With DFT-PBE, we obtain for AgCrSe2 (R3m) a ΔEf of -0.36 eV per atom.

With DFT-PBEsol, we obtain for Al2In2PAs3 (Amm2) a ΔEf of -0.32 eV per atom.